DFT results

[r2SCAN+rVV10] Cs6CaTe4 [P63mc]: G-modulus = 4 GPa, modulus of elasticity = 11 GPa
[r2SCAN+U] CrO8P2Sn [P21/m]: G-modulus = 36 GPa, modulus of elasticity = 84 GPa
[r²SCAN] HfZr5N6 [C2/m]: G-modulus = 160 GPa, modulus of elasticity = 400 GPa
[GGA-PBEsol] CuSb [P63/mmc]: G-modulus = 31 GPa, modulus of elasticity = 85 GPa
[r2SCAN+D4] AgBi4Te6I [P3m1], no spin: G-modulus = 11.2 GPa, modulus of elasticity = 29.3 GPa
[r²SCAN] LiPr3Rh3 [Cmcm]: G-modulus = 18 GPa, modulus of elasticity = 51 GPa
[r2SCAN+rVV10] PtC6N4H12Cl2 [P-1]: G-modulus = 6 GPa, modulus of elasticity = 16 GPa
[r²SCAN] TaMoN [P4/nmm]: G-modulus = 183 GPa, modulus of elasticity = 462 GPa
[r²SCAN] HfN2Tb [R-3m]: G-modulus = 163 GPa, modulus of elasticity = 394 GPa
[r²SCAN] Al2Fe3Th [Cmmm]: G-modulus = 66 GPa, modulus of elasticity = 165 GPa
[r²SCAN] N5Ti4 [C2/m]: G-modulus = 155 GPa, modulus of elasticity = 385 GPa
[r²SCAN] GaIr7O48Sr24 [P-1]: G-modulus = 43 GPa, modulus of elasticity = 112 GPa
[r2SCAN+rVV10] Pb31Se32W [Fmm2]: G-modulus = 24 GPa, modulus of elasticity = 63 GPa
[r2SCAN+U] RbK2CrO4 [Fmm2]: G-modulus = 14 GPa, modulus of elasticity = 37 GPa
[r²SCAN] ClGdO3Se [Pnma]: G-modulus = 19 GPa, modulus of elasticity = 50 GPa
[r²SCAN] KErTe2 [R-3m]: G-modulus = 20 GPa, modulus of elasticity = 50 GPa
[r²SCAN] Ge4IrLa2Ni3 [P4mm]: G-modulus = 41 GPa, modulus of elasticity = 110 GPa
[r²SCAN] HgRuSc2 [Fm-3m]: G-modulus = 33 GPa, modulus of elasticity = 90 GPa
[r²SCAN] Tm2Ti2O7 [Fd-3m]: G-modulus = 115 GPa, modulus of elasticity = 292 GPa
[r2SCAN+rVV10] Nb3S2 [I4/mmm]: G-modulus = 65 GPa, modulus of elasticity = 154 GPa
[r2SCAN+rVV10] Ag2SiTe4Zn [I-42m]: G-modulus = 16 GPa, modulus of elasticity = 43 GPa
[r²SCAN] BaTi2O5 (barium dititanate) [Cmce]: G-modulus = 53 GPa, modulus of elasticity = 136 GPa
[r2SCAN+rVV10] BiTe (bismuth monotelluride) [P-3m1]: G-modulus = 19 GPa, modulus of elasticity = 48 GPa
[r²SCAN] MgBe2Te3 [Cmc21]: G-modulus = 27 GPa, modulus of elasticity = 69 GPa